Calculated properties

RPBE//rev-vdW-DF2 gives the elementary step CH3NH* + * → CH3* + NH* on Ru(0001) (remark: not checked against measurements) an energy change of the surface reaction, each species adsorbed on its own of -0.69 eV.
rev-vdW-DF2 gives the elementary step BHCl* + * → BCl* + H* on Mo(321) (remark: not checked against measurements) an energy change of the surface reaction, each species adsorbed on its own of -0.61 eV.